DFT results

Q: What does DFT (r2SCAN) give for IrHf2N2 (#139)?
A: The reflectance dip wavelength is 430 nm and the reflectivity at the dip is 29 %.

Task: estimate the DFT (r2SCAN) result for ZnY2 (#62).
Answer: reflectance dip wavelength 460 nm and reflectivity at the dip 48 %

Q: What does DFT (r2SCAN) give for SnAl3Y2 (#25)?
A: The reflectance dip wavelength is 440 nm and the reflectivity at the dip is 49 %.

Q: What does DFT (r2SCAN) give for Rh2Ge (#225)?
A: The reflectance dip wavelength is 410 nm and the reflectivity at the dip is 31 %.

Task: estimate the DFT (r2SCAN) result for Nb2VRu (P4/mmm).
Answer: reflectance dip wavelength 540 nm and reflectivity at the dip 54 %

Q: What does DFT (r2SCAN) give for Al2PtPdSc2Li2 (#115)?
A: The reflectance dip wavelength is 390 nm and the reflectivity at the dip is 38 %.

Q: What does DFT (r2SCAN) give for RaHg5 (P6/mmm)?
A: The reflectance dip wavelength is 540 nm and the reflectivity at the dip is 45 %.

Q: What does DFT (r2SCAN) give for Zr2S3 (#148)?
A: The reflectance dip wavelength is 540 nm and the reflectivity at the dip is 15 %.

Q: What does DFT (r2SCAN) give for Ga3Pt5 (#65)?
A: The reflectance dip wavelength is 620 nm and the reflectivity at the dip is 49 %.

Task: estimate the DFT (r2SCAN) result for HfZr5 (P-62m).
Answer: reflectance dip wavelength 740 nm and reflectivity at the dip 60 %

Q: What does DFT (r2SCAN) give for LaMg2Rh2 (I4/mmm)?
A: The reflectance dip wavelength is 480 nm and the reflectivity at the dip is 53 %.

Task: estimate the DFT (r2SCAN) result for In3PtIr2Y3 (#189).
Answer: reflectance dip wavelength 590 nm and reflectivity at the dip 40 %

Q: What does DFT (r2SCAN) give for ZnAuPdBa (#160)?
A: The reflectance dip wavelength is 460 nm and the reflectivity at the dip is 41 %.

Task: estimate the DFT (r2SCAN) result for MoSc2 (#129).
Answer: reflectance dip wavelength 420 nm and reflectivity at the dip 46 %

Task: estimate the DFT (r2SCAN) result for LiIn (Fd-3m).
Answer: reflectance dip wavelength 720 nm and reflectivity at the dip 55 %

Task: estimate the DFT (r2SCAN) result for Al4InRhY (#123).
Answer: reflectance dip wavelength 430 nm and reflectivity at the dip 45 %

Q: What does DFT (r2SCAN) give for SnY2La (#123)?
A: The reflectance dip wavelength is 410 nm and the reflectivity at the dip is 40 %.

Q: What does DFT (r2SCAN) give for CrMo5V4 (#123)?
A: The reflectance dip wavelength is 440 nm and the reflectivity at the dip is 56 %.

Task: estimate the DFT (r2SCAN) result for Ti2Rh9Sn (P4/mmm).
Answer: reflectance dip wavelength 580 nm and reflectivity at the dip 64 %

Task: estimate the DFT (r2SCAN) result for PtSbS (#198).
Answer: reflectance dip wavelength 650 nm and reflectivity at the dip 33 %

Task: estimate the DFT (r2SCAN) result for Al2Au2Nd (#129).
Answer: reflectance dip wavelength 400 nm and reflectivity at the dip 40 %

Task: estimate the DFT (r2SCAN) result for AgPd8Y3 (#160).
Answer: reflectance dip wavelength 700 nm and reflectivity at the dip 51 %

Q: What does DFT (r2SCAN) give for Cr2CAs (P63/mmc)?
A: The reflectance dip wavelength is 430 nm and the reflectivity at the dip is 44 %.

Q: What does DFT (r2SCAN) give for NiAs-type CoAs?
A: The reflectance dip wavelength is 410 nm and the reflectivity at the dip is 32 %.